Calculated properties

TiMnTe₈ (P422) by WC (remark: doubtful: it includes the strain energy of another functional's geometry) → energy of mixing from TiTe4 and MnTe4 in the P4/mcc structure 10.07 meV/atom